Formula & Symmetry & Theory & Result \\
\hline
WPt2Cu & P4/mmm & DFT (r2SCAN) & unscreened plasma frequency 5.89 eV; rms electron group velocity at E_F 6.34 ×10⁵ m/s; product of resistivity and mean free path 10.1 ×10⁻¹⁶ Ω m²; ω_p,min 5.43 eV; max. plasma freq. 6.11 eV; resistivity–mean free path product along the best axis 9.59 ×10⁻¹⁶ Ω m² \\
BaZnCm₂S₅ & I4/mcm & DFT (r2SCAN) & electron effective mass m* 0.64 mₑ \\
L12 Zr₃Al & - & DFT (r2SCAN) & unscreened plasma frequency 3.69 eV; rms electron group velocity at E_F 4.05 ×10⁵ m/s; product of resistivity and mean free path 14.9 ×10⁻¹⁶ Ω m² \\
Sc₂Pt₄GaAl & P4/mmm & DFT (r2SCAN) & nearest-neighbour Pt–Al distance 2.74 Å; nearest-neighbour Sc–Pt distance 2.74 Å; nearest-neighbour Pt–Ga distance 2.77 Å \\
PtScF₆ & P1̄ & hybrid DFT (HSE06) & calculated band gap 3.2 eV \\
YCu₂Ge₂ & P4/nmm & DFT (r2SCAN) & real part of the dielectric function at 633 nm 1.2; dielectric loss factor ε″ at 633 nm wavelength 19 \\
K₂Na₃InCl₆ & C2/m & r2SCAN+rVV10 & calculated minimum direct energy gap 3.46 eV \\
Yb(O₂)F₂ & C2/m & r2SCAN+rVV10 shifted to the HSE06 gap & calculated absorption onset relative to the band gap 0.18 eV; direct optical absorption onset E_onset at 10 μm⁻¹ 2.56 eV; optical absorption coefficient for vertical transitions at a wavelength of 589 nm 0.00 per μm; ideal solar cell efficiency η (thickness L = 0.5 μm, direct absorption) 10.4 % \\